{"compound": "ordered PbHgSe0.5Te1.5", "space_group": "Cm", "method": "PBE", "ΔH_f [eV/atom]": -0.26}
{"compound": "Zr2FeNi3", "space_group": "R-3m", "method": "PET-OMat-S (machine-learned potential)", "frequency of the lowest Γ-point optical mode (negative values denote imaginary frequencies) [cm^-1]": 97.33}
{"compound": "MoCrSi2", "space_group": "P21", "system": "+1.6% isotropic strain within the (100) plane", "method": "CHGNet 0.3.0 (machine-learned potential)", "strain-induced change in total energy [meV per atom]": 2.754, "average in-plane normal stress (+ tensile, − compressive) [GPa]": 1.993}
{"compound": "ZrTiTaN3", "space_group": "P-3m1", "system": "P-3m1 order with 0% unlike pairs", "method": "PBE", "average DOS within approximately ±0.4 eV of the Fermi level [states/eV per atom]": 0.399}
{"compound": "BaPbSi2O6", "space_group": "Amm2", "method": "PBEsol", "remark": "doubtful", "hole effective mass m_h* harmonically averaged over directions [mₑ]": 1.077}
{"compound": "ordered W0.5Mo0.5SSe", "space_group": "Pm", "system": "+1.5% isotropic strain within the (001) plane", "method": "PBE+D3(BJ)", "cell volume per atom [Å^3/atom]": 19.0}
{"compound": "B2 KBr", "system": "external pressure of 2 GPa", "method": "PBEsol", "computed minimum vertical band gap [eV]": 4.599, "observed": "KBr (Fm-3m) at ambient pressure: band gap = 7.5 eV"}
{"compound": "WMo", "space_group": "Cmmm", "method": "PBEsol", "average DOS within approximately ±0.2 eV of the Fermi level [states/eV per atom]": 0.536, "average v_F [10⁵ m/s]": 7.743}
{"compound": "rocksalt SnSb", "space_group": "Fm-3m", "system": "ε_[001] = -0.5%, uniaxial", "method": "r2SCAN", "theoretical density [g/cm^3]": 6.928, "average distance from each atom to its closest neighbor [angstrom]": 3.054, "distance from antimony to the closest atom in its first coordination shell [angstrom]": 3.054, "distance from antimony to the furthest atom in its first coordination sphere [angstrom]": 3.072, "strain averaged over the two transverse directions [%]": 0.071, "observed": "unstrained SnSb (B1, Fm-3m): density = 6.94 g/cm³"}
{"compound": "SnWO5", "space_group": "Pm", "system": "+1.2% uniaxial strain along [001]", "method": "HSE06@PBE", "computed band gap [eV]": 2.08}
{"compound": "ordered Cd0.5Hg0.5Te", "space_group": "P3m1", "method": "TPSS", "computed band gap [eV]": 0.00}
{"compound": "SnSSe", "space_group": "P-6m2", "method": "LDA", "average DOS within approximately ±0.2 eV of the Fermi level [states/eV per atom]": 0.425}